First-principles data

Task: estimate the r2SCAN result for one F atom captured by the Ni monovacancy in AlNi (space group Pm-3m) (F coordinated by 2 Al).
Answer: shortest fluorine-aluminum distance 1.93 Å and distance from F to the nearest ideal Ni lattice site (vacant) 0.72 Å